Simulation summary

crystal  space group  case  functional  remark  result  experiment
GeCr2SiTe6  R3  sheet, 3 layers  PBE+D3(BJ)  -  electron affinity (EA) 4.58 eV  -
Cd3Se2Te(110)  Cmc21, orthorhombic  thickness t = 4.3 Å  r2SCAN meta-GGA  -  VBM depth below vacuum 6.04 eV  -
CoCu2  Fm-3m  (110) surface, 3.9 Å film  MEAM (force field)  -  surface energy per unit area 0.82 J/m²  -
ordered SnS0.5Se0.5(11-20)  R-3m, rhombohedral  thickness t = 4.1 Å  DFT (PBEsol)  -  surface energy per unit area 0.21 J/m²  -
cadmoselite (cadmium(II) selenide)  -  neutral V_Cd, 36-atom supercell, Se-rich conditions  DFT-LDA  doubtful: it includes the strain energy of another functional's geometry  formation energy E_f 2.44 eV  -
TiTaCN  R3m, rhombohedral  -  DFT-LDA  doubtful: it includes the strain energy of another functional's geometry  ΔEf -1.33 eV atom⁻¹  -
Fe3Ni2  -  (0001) film, around 8 Å thick, {111} surface in the parent cubic setting, substitutional W on the outermost Fe sites  DFT (PBEsol)  -  work function Φ 3.80 eV  -
InGa5As2Sb4  P3m1, trigonal  neutral V_Sb (site 4 of 4), simulation box of 36 atoms  r2SCAN meta-GGA  -  average nearest-neighbor outward relaxation at the defect site -0.324 Å; greatest distance moved by any host atom 0.516 Å  -
Sn3GeSi8  P1  -  r2SCAN meta-GGA  -  conduction-band effective mass 0.27 m₀  -
Zn3S2Se  Cm, monoclinic  Sb_S (site 1 of 4), 12.5% Sb substitution  r2SCAN meta-GGA  -  a-axis lattice constant 14.37 Å; unit-cell parameter b 3.895 Å; unit-cell parameter c 9.454 Å; average bond length at the dopant site (4 nearest neighbors) 2.558 Å; relative change in mean atomic volume 3.186 %  -
tetragonal germanium disulphide(110)  I-42d, tetragonal  thickness t = 5.9 Å  rev-vdW-DF2  doubtful: it includes the strain energy of another functional's geometry  surface energy per unit area 0.70 J/m²  -
W2MoO9  Cmmm, orthorhombic  -  WC  doubtful: it includes the strain energy of another functional's geometry  ΔEf -2.07 eV atom⁻¹  -
AlB3N4  -  sheet  DFT (PBEsol)  -  ΔEf -0.98 eV atom⁻¹  -
rock salt scandium(III) nitride  Fm-3m, cubic  O_N, 1 in every 16 substituted  DFT (PBE)  -  a-axis lattice constant 4.513 Å; average bond length at the dopant site (6 nearest neighbors) 2.295 Å; relative change in mean atomic volume -0.287 %  -
rock salt zinc monoxide  Fm-3m, cubic  -  HSE06@PBE  -  calculated electronic band gap 2.73 eV  ZnO (phase not stated): band gap = 3.37 eV (intrinsic ZnO)
Si2CO6  C222, orthorhombic  -  MACE-MPA-0 (machine-learned potential)  -  highest phonon frequency at q = 0 for the cell used in the calculation 1206 cm-1  -
Ta4CN  P21/m, monoclinic  -  PET-OMat-S (machine-learned potential)  -  Debye temperature from elastic constants 367.3 K  -
FeSi-type PtGa(001)  -  thickness t = 9.9 Å  PET-MAD-S 1.6 (machine-learned potential)  -  surface energy per unit area 1.19 J/m²  -
Al2GaBNP3  Amm2, orthorhombic  neutral V_Ga, relative to the pure elements, supercell of 32 atoms  DFT (PBEsol)  -  formation energy E_f 3.03 eV  -
CrMo3C2N2(11-20)  P-6m2, hexagonal  thickness t = 5.6 Å  r2SCAN meta-GGA  doubtful: it includes the strain energy of another functional's geometry  surface energy per unit area 2.87 J/m²  -
CoPd(110)  Pmmm, orthorhombic  thickness t = 8.5 Å  MEAM (force field)  -  surface energy per unit area 1.72 J/m²  -
MgAu2Al  P63/mmc  (10-10) surface, 3.8 Å film  DFT (PBE)  -  work function Φ 4.16 eV  -
ordered GaSe0.5S0.5  Cm, monoclinic  sheet, number of layers: 1  PET-OMat-S+D3(BJ) (machine-learned potential)  -  cleavage energy 0.28 J/m²  -
In2AlP2As  Cm  (010) surface, 10.3 Å film  DFT (PBEsol)  -  electron affinity (EA) 4.27 eV  -
ordered Sn0.5Ge0.5Te(010)  Cm, monoclinic  thickness t = 8.6 Å  HSE06@PBE  -  calculated electronic band gap 1.09 eV  -
In2Ga2Te2SeS  -  sheet  PET-OMAD-S (machine-learned potential)  -  ΔEf -0.39 eV atom⁻¹  -
In3Ga2As4Sb(100)  Imm2, orthorhombic  thickness t = 8.5 Å  r2SCAN meta-GGA  -  VBM depth below vacuum 4.95 eV  -
Si3C  P-4m2, tetragonal  P_Si (next to 4 Si), 3.33% P doping, +1.2% biaxial strain in the (001) plane  DFT-LDA  -  average DOS within approximately ±0.4 eV of the Fermi level 0.082 states/eV per atom  -
MgZnGa4O8  F-43m, cubic  neutral V_O (next to 3 Ga and 1 Zn), simulation box of 28 atoms  DFT (PBEsol)  -  calculated maximum bandgap in the neighbourhood of the Fermi energy 1.233 eV; calculated HOMO-LUMO gap 1.233 eV  undoped Zn0.5Mg0.5Ga2O4 (alloy, spinel, Fd-3m): band gap = 4.75 eV (single crystal)
β-niobium subnitride  P-31m, trigonal  neutral V_N (site 2 of 2), simulation box of 27 atoms  DFT (PBEsol)  -  average DOS within approximately ±0.4 eV of the Fermi level 0.510 states/eV per atom  -
IrPd2NiGe2  P21/m  -  SevenNet-0 (machine-learned potential)  -  bulk modulus 143 GPa  -
ordered W0.5Mo0.5(001)  Imma, orthorhombic  thickness t = 4.5 Å  DFT-LDA  doubtful: it includes the strain energy of another functional's geometry  surface energy per unit area 3.24 J/m²  -